DFT results

Formula & Space group & System & Theory & Remark & Result \\
\hline
orthorhombic Ag$_3$InO$_2$ & Cmme & at 6 GPa & r2SCAN & - & longest distance from Ag to its first shell of neighbours 2.116 Å; change in volume -13.06 % \\
CoPtNi2Si4 & Pm & - & r2SCAN & - & shortest distance from Si to its first shell of neighbours 2.219 Å; longest distance from Si to its first shell of neighbours 2.607 Å \\
tetragonal ZrHfSiGeO$_8$ & I-4m2 & - & PBE & - & volume 11.6 Å³ per atom \\
tetragonal SnNbBa$_2$O$_6$ & P4/mmm & +1.6% biaxial strain in the (110) plane & revTPSS & doubtful & density of states within about 0.2 eV of the Fermi level 0.117 states/eV per atom \\
Co5Ge2Si3 & C2/m & +1.5% biaxial strain in the (001) plane & PBEsol & - & volume 11.2 Å³ per atom \\
tetragonal BiCdCaF & P4/nmm & - & SCAN & doubtful: it includes the strain energy of another functional's geometry & formation energy -1.77 eV per atom \\
trigonal Ge$_{11}$Si & P3m1 & - & PBEsol & - & formation energy 0.00 eV per atom \\
tetragonal Sn$_2$CdMgAs$_4$ & I-4 & - & PET-OMat-S+D3(BJ) (machine-learned potential) & - & formation energy -0.16 eV per atom \\